Computed values

[r²SCAN+rVV10] 2H-MoS2 (P63/mmc), Ba on Mo's site: shortest Ba–S bond length, q = +1 = 2.64 Å, off-centre displacement of the Ba atom at charge +1 = 1.10 Å, shortest Ba–S bond length, q = -2 = 2.76 Å, off-centre displacement of the Ba atom at charge -2 = 0.06 Å